DFT results

sodium tetrahydroxoborate [#14]
functional: PBE+D3(BJ)
hole mass (harmonic mean over directions): 6.293 m_e